First-principles data

## radium iridium nickel oxide Ra2IrNiO6 in Fm-3m, neutral O vacancy, 30 atoms per supercell
DFT (PBEsol) results
average DOS within approximately ±0.4 eV of the Fermi level: 0.518 states/eV per atom
spin polarization near the Fermi level: -33.37 %
cell spin magnetic moment: 12.92 Bohr magnetons
largest on-site spin moment: 1.597 Bohr magnetons

## Ba2Mg4InGa3 intermetallic in P-4m2, substitutional Zn on the Mg site (site 2 of 3), 1 out of 16
HSE12s results
average DOS within approximately ±0.4 eV of the Fermi level: 0.527 states/eV per atom

## A15 V3Sn, substitutional Ti on the Sn site, 25% Ti-doped
DFT (PBEsol) results
average DOS within approximately ±0.4 eV of the Fermi level: 1.216 states/eV per atom

## V3C2Si in P6_3/mmc
r2SCAN meta-GGA results
average DOS within approximately ±0.4 eV of the Fermi level: 0.665 states/eV per atom

## titanium copper oxide Ti4Cu2O in Fd-3m
SOGGA results
average DOS within approximately ±0.4 eV of the Fermi level: 0.930 states/eV per atom
spin polarization near the Fermi level: -5.55 %
largest on-site spin moment: 0.221 Bohr magnetons

## SnPt3Se8 in P-3m1
HISS results
remark: doubtful: the average over energy may be far from the value at the Fermi level itself, and can even change the other way
average DOS within approximately ±0.4 eV of the Fermi level: 0.052 states/eV per atom

## barium cobalt arsenide BaCo6As4 in I4/mmm, substitutional Ga on the As site (4-fold site), 1 out of 16
DFT (PBEsol) results
remark: doubtful: it relaxed to a cell whose proportions differ from the given one's by over 8%
average DOS within approximately ±0.4 eV of the Fermi level: 0.720 states/eV per atom

## Ti2PdZn in F-43m, In substituting for Zn, 1 in 8
DFT (PBEsol) results
average DOS within approximately ±0.4 eV of the Fermi level: 0.839 states/eV per atom
spin polarization near the Fermi level: 70.58 %
cell spin magnetic moment: 17.04 Bohr magnetons
largest on-site spin moment: 1.121 Bohr magnetons

## Nb3Ru4In intermetallic in R-3m, substitutional Zr on the Nb site (8-fold site), 1 out of 12
HSE06 hybrid DFT results
average DOS within approximately ±0.4 eV of the Fermi level: 0.675 states/eV per atom

## CoPt2Al4 intermetallic in R-3m, neutral Pt vacancy, 28 atoms per supercell
DFT (PBEsol) results
average DOS within approximately ±0.4 eV of the Fermi level: 0.281 states/eV per atom

## aluminium diboride in P6/mmm, substitutional P on the B site, 1 out of 48
r2SCAN+D4 results
average DOS within approximately ±0.4 eV of the Fermi level: 0.130 states/eV per atom

## MoNiAl10 in R-3
r2SCAN meta-GGA results
average DOS within approximately ±0.4 eV of the Fermi level: 0.474 states/eV per atom